Computed values

| compound | theory | remark | energy relative to the P-4m2 structure [meV/atom] |
|---|---|---|---|
| M'-YTaO4 | DFT-LDA | doubtful: it includes the strain energy of another functional's geometry | -191.2 |